Cd2Mg2Se5Zn (R3m, No. 160) by HSE06 -> computed smallest direct gap 1.432 eV
C28H16N2 (C2/c) by HSE06+D3 -> computed smallest direct gap 2.249 eV